Calculated properties

We ran LAK on r2SCAN geometries on BAs (F-43m) with S on 1.56% of the As sites (5.7×10²⁰ cm⁻³) (periodic array of neutral dopants, at the undoped r2SCAN lattice, no spin-orbit coupling) (remark: not checked against measurements) and found that its Fermi energy measured from the bottom of the conduction band is 0.171 eV.
When InSb (F-43m) with Se on 3.12% of the Sb sites (4.5×10²⁰ cm⁻³) (periodic array of neutral dopants, at the undoped r2SCAN+rVV10 lattice, no spin-orbit coupling) is calculated with LAK on r2SCAN geometries (remark: not checked against measurements), the E_F − E_C (rigid-band approximation, undoped host at the same electron concentration) is 0.861 eV and the g(E_F) of the undoped host in the rigid-band model at equal electron concentration is 2.7e+21 per eV per cm³.
We ran HSE06 on r2SCAN geometries on InSb:S (F-43m, N_S = 9.0×10²⁰ cm⁻³, 6.25% of Sb sites) (ordered doping with neutral centers, lattice parameters constrained to undoped r2SCAN+rVV10 values, excluding spin-orbit coupling) (remark: not checked against measurements; the Fermi level is uncertain; the sampled k-points may miss some valleys) and found that its Fermi energy measured from the bottom of the conduction band is 1.219 eV.
When GaAlAs2 (P-4m2) doped with selenium to 3.4×10²⁰ cm⁻³ (1.56% of the arsenic sites) (periodically doped ordered alloy, neutral impurities, r2SCAN cell parameters from before doping, excluding SOC) is calculated with TASK on r2SCAN geometries (remark: not checked against measurements), the E_F − E_C (rigid-band approximation, undoped host at the same electron concentration) is 0.369 eV and the g(E_F) of the undoped host in the rigid-band model at equal electron concentration is 2.9e+21 per eV per cm³.
We ran r²SCAN on GaAlAs2 (P-4m2) doped with tellurium to 3.4×10²⁰ cm⁻³ (1.56% of the arsenic sites) (periodically doped ordered alloy, neutral impurities, r2SCAN cell parameters from before doping, excluding SOC) (remark: not checked against measurements) and found that its E_F − E_C (rigid-band approximation, undoped host at the same electron concentration) is 0.357 eV and its g(E_F) of the undoped host in the rigid-band model at equal electron concentration is 3.3e+21 per eV per cm³.
We ran TASK on r2SCAN geometries on cubic SrTiO3 (Pm-3m) doped with Cl on 2.08% of the O sites (1.0×10²¹ cm⁻³) (neutral dopants in a periodic supercell, undoped r2SCAN lattice parameters, without SOC) (remark: not checked against measurements; forms that distort the whole host were lower) and found that its Fermi energy measured from the bottom of the conduction band is 0.142 eV.
When InSb:Sn (F-43m, N_Sn = 4.5×10²⁰ cm⁻³, 3.12% of In sites) (ordered doping with neutral centers, lattice parameters constrained to undoped r2SCAN+rVV10 values, excluding spin-orbit coupling) is calculated with r²SCAN (remark: not checked against measurements; the Fermi level is uncertain; the sampled k-points may miss some valleys), the Fermi energy measured from the bottom of the conduction band is 0.967 eV.
When GaAlAs2 (P-4m2) with S on 3.12% of the As sites (6.8×10²⁰ cm⁻³) (ordered alloy, periodic array of neutral dopants, at the undoped r2SCAN lattice, no spin-orbit coupling) is calculated with LAK on r2SCAN geometries (remark: not checked against measurements; the sampled k-points may miss some valleys), the Fermi energy measured from the bottom of the conduction band is 0.406 eV.
We ran r²SCAN on F-substituted α-Ga2O3 (R-3c) ([F] = 2.6×10²¹ cm⁻³, 4.17% of O sites) (neutral dopants in a periodic supercell, undoped r2SCAN lattice parameters, without SOC) (remark: not checked against measurements) and found that its Fermi energy measured from the bottom of the conduction band is 1.796 eV.
When InN (P63mc) with Te on 1.39% of the N sites (4.5×10²⁰ cm⁻³) (periodic array of neutral dopants, at the undoped r2SCAN lattice, no spin-orbit coupling) is calculated with TASK on r2SCAN geometries (remark: not checked against measurements), the E_F − E_C (rigid-band approximation, undoped host at the same electron concentration) is 1.173 eV and the g(E_F) of the undoped host in the rigid-band model at equal electron concentration is 9.7e+20 per eV per cm³.
We ran LAK on r2SCAN geometries on BAs (F-43m) with Si on 3.12% of the B sites (1.1×10²¹ cm⁻³) (periodic array of neutral dopants, at the undoped r2SCAN lattice, no spin-orbit coupling) (remark: not checked against measurements) and found that its Fermi energy measured from the bottom of the conduction band is 0.283 eV.
We ran TASK on r2SCAN geometries on AlP:S (F-43m, N_S = 7.6×10²⁰ cm⁻³, 3.12% of P sites) (neutral dopants in a periodic supercell, undoped r2SCAN lattice parameters, without SOC) (remark: not checked against measurements) and found that its Fermi level referenced to the CBM in the charged, jellium-compensated undoped cell with as many conduction electrons is 0.376 eV.
We ran HSE06 on r2SCAN geometries on AlP (F-43m) with Ge on 6.25% of the Al sites (1.5×10²¹ cm⁻³) (periodic array of neutral dopants, at the undoped r2SCAN lattice, no spin-orbit coupling) (remark: not checked against measurements) and found that its E_F − E_C (rigid-band approximation, undoped host at the same electron concentration) is 0.534 eV and its g(E_F) of the undoped host in the rigid-band model at equal electron concentration is 5.2e+21 per eV per cm³.
When anatase TiO2 (I41/amd) containing 1.8×10²¹ cm⁻³ substitutional H on O sites (3.12% site fraction) (neutral dopants in a periodic supercell, undoped r2SCAN lattice parameters, without SOC) is calculated with HSE06 on r2SCAN geometries (remark: not checked against measurements), the Fermi level referenced to the CBM in the charged, jellium-compensated undoped cell with as many conduction electrons is 0.540 eV.
When Zn2SnO4 (P4122) with Al replacing 12.5% of the Zn atoms, i.e. 3.1×10²¹ Al atoms per cm³ (dopants: neutral and periodic, site neighbors: 6 O, lattice: undoped r2SCAN, SOC: off) is calculated with TASK on r2SCAN geometries (remark: not checked against measurements), the E_F − E_C (rigid-band approximation, undoped host at the same electron concentration) is 1.801 eV and the g(E_F) of the undoped host in the rigid-band model at equal electron concentration is 3.8e+21 per eV per cm³.
When MgZnO2 in space group Pmc2₁ doped to 2.6×10²¹ cm⁻³ with Ga on the Mg sublattice (12.5% of sites) (periodically doped ordered alloy, neutral impurities, r2SCAN cell parameters from before doping, excluding SOC) is calculated with r²SCAN (remark: not checked against measurements), the Fermi level referenced to the CBM in the charged, jellium-compensated undoped cell with as many conduction electrons is 1.576 eV.